DFT results

amorphous InGaZnO4 of low density (4.75 g/cm³), O atom (bonded to 1 In, 1 Ga and 1 Zn; 3.54 Å from the defect) at interstitial H (charge -1; as H on metal; nearest metals Ga at 1.6 Å, Zn at 2.1 Å, Ga at 3.2 Å, Zn at 3.4 Å and In at 3.7 Å)
functional: HSE06 on r2SCAN geometries
remark: such values missed their lab check; a learned potential made the glass; usually not the lowest form at this charge
oxygen-17 quadrupolar coupling C_Q: 4.81 MHz